a-InGaZnO4 at a low density of 5.53 g/cm³, O atom (bonded to 3 In; 3.77 Å from the defect) at an O vacancy (charge +2; the missing O was bonded to 2 Ga and 3 Zn; nearest metals Zn at 2.1 Å, Ga at 2.2 Å, Zn at 2.4 Å, Zn at 2.4 Å and Ga at 2.8 Å)
functional: DFT (r2SCAN)
remark: not checked against measurements; a learned potential made the glass; includes a lasting rearrangement of the glass; without the cell's charged background, about 0.2 eV higher per unit of positive charge; with the core hole its sign may differ
O 1s binding energy shift in the initial-state approximation, relative to the O mean in the pristine film: 0.09 eV
ΔEB(O 1s, initial state) with respect to the same site in the defect-free cell: 0.07 eV